Computed values

crystal	symmetry	case	functional	result	observed
AuNi4	Immm	-	r2SCAN	theoretical density 11.91 g/cc; average distance from each atom to its closest neighbor 2.439 angstrom; cell length a 2.634 angstrom; lattice parameter b 3.435 angstrom; lattice constant c 13.30 angstrom; average distance from the Au site to its 12 nearest neighbors 2.663 angstrom	-
Cu1 Fe8 Pt1	Cmmm, orthorhombic	-	PBEsol	theoretical density 10.12 g/cc; average distance from each atom to its closest neighbor 2.420 angstrom; cell length a 4.017 angstrom; lattice parameter b 20.11 angstrom; lattice constant c 2.866 angstrom; average distance from the Cu site to its 8 nearest neighbors 2.504 angstrom	-
PbSn4S5	C2/m	-	r2SCAN	theoretical density 5.607 g/cc; average distance from each atom to its closest neighbor 2.882 angstrom; cell length a 13.70 angstrom; lattice parameter b 4.133 angstrom; lattice constant c 10.12 angstrom; β angle of the conventional unit cell 119.5 degrees	PbSn4S5 (montesite): density 5.66 g/cm³ (natural, massive; species status uncertain)
O3 Pb4 S1	P-43m, cubic	-	r2SCAN	theoretical density 7.641 g/cc; average distance from each atom to its closest neighbor 2.488 angstrom; cell length a 5.824 angstrom; average distance from the Pb site to its 4 nearest neighbors 2.533 angstrom	-
C7H8As2O2	Cc, monoclinic	-	HSE06+D3	theoretical density 2.188 g/cc; average distance from each atom to its closest neighbor 1.296 angstrom; cell length a 10.31 angstrom; lattice parameter b 13.34 angstrom; lattice constant c 6.185 angstrom; β angle of the conventional unit cell 102.1 degrees	-
Sr2NiO3I	P4/nmm	-	r2SCAN	theoretical density 5.319 g/cc; average distance from each atom to its closest neighbor 2.285 angstrom; cell length a 3.868 angstrom; lattice constant c 17.06 angstrom; average distance from the I site to its 18 nearest neighbors 3.991 angstrom	-
Ca2 I1 Sb1	P3m1, trigonal	-	PBEsol	theoretical density 3.617 g/cc; average distance from each atom to its closest neighbor 3.079 angstrom; cell length a 4.656 angstrom; lattice constant c 8.042 angstrom; average distance from the Sb site to its 6 nearest neighbors 3.084 angstrom	-
cubic triniobium tin	-	-3% biaxial strain in the (110) plane	r2SCAN	theoretical density 9.076 g/cc; average distance from each atom to its closest neighbor 2.674 angstrom; shortest bond length from Nb to its first coordination sphere 2.572 angstrom; longest Nb bond length in the first coordination shell 3.381 angstrom; strain perpendicular to the (110) plane 3.584 %	unstrained Nb3Sn (Pm-3n): density 8.92 g/cm³